DFT results

monoclinic HfO₂, niobium–lutetium complex (Nb_Hf–Lu_Hf), charge -1, spin 1/2, about C1 symmetry, nucleus: Nb with 7 O at 2.00 to 2.27 Å, part of the defect and with the most spin / r²SCAN on HSE06 geometries (remark: transition-metal guests' couplings missed their lab check; much of the isotropic part may be the PAW potential's error; the PAW potential put a test molecule's isotropic part far off; the orbital term is left out, and may be large; in a test radical the isotropic part was over 25% off the all-electron value) / isotropic ⁹³Nb hyperfine coupling a: -269 MHz